Computed values

Q: What does r2SCANh give for monoclinic ordered PdSi0.5Ge0.5Se3 in Cm, #8 (remark: doubtful: it includes the strain energy of another functional's geometry)?
A: The mixing energy relative to PdGeSe3 and PdSiSe3 in the C2/m structure is 0.562 meV/atom.

Task: estimate the r²SCAN result for the (010) surface of Ti2Ta4Nb in P-1 (18.3 Å film).
Answer: calculated bandgap energy 0.00 eV

Q: What does r²SCAN give for Ta5Pd in P4/mmm?
A: The DOS near EF (about ±0.2 eV) is 0.922 states/eV per atom.

Task: estimate the r²SCAN result for monoclinic CuPd5In2SnSb in Pm, #6.
Answer: avg. distance from Cu to its 11 NNs 2.897 Å and avg. distance from Pd to its 11 NNs 2.843 Å

Q: What does HSEsol give for orthorhombic GeSi5 in Pmn2_1, #31?
A: The calculated bandgap energy is 1.01 eV.

Task: estimate the r²SCAN result for Zn substituting for Mg in CaMgIn in P4/nmm (1 in 16).
Answer: DOS near EF (about ±0.4 eV) 0.476 states/eV per atom

Q: What does MACE-MPA-0 (machine-learned potential) give for Zn_Si in orthorhombic nickel monosilicide in Pmmn, #59 (1/16 substitution) (remark: doubtful)?
A: The substitution energy E_sub is 0.79 eV.

Task: estimate the HSE result for a (110) film of RhNiCuGa (thickness of about 8 Å, with substitution of the outermost Cu by Mn).
Answer: electron work function 4.53 eV

Task: estimate the HSE03 result for the (10-10) surface of ScRhAs in P-62m (17.0 Å film) (remark: doubtful: it includes the strain energy of another functional's geometry).
Answer: surface energy 1.65 J m⁻²

Task: estimate the PET-OMat-S+D3(BJ) (machine-learned potential) result for Ga3AlP3As in Pmm2.
Answer: cell volume per atom 20.8 Å³ per atom

Q: What does OFR2 give for Cu_Zn (next to 4 Se) in trigonal Hg4Zn2Se3Te3 in P3m1, #156 (1/6 substitution) (remark: doubtful: it includes the strain energy of another functional's geometry)?
A: The substitution energy E_sub is 1.36 eV.

Task: estimate the mBEEF result for a (10-11) film of vanadium diboride (thickness of about 8 Å, with substitution of the outermost V by Ti).
Answer: calculated bandgap energy 0.00 eV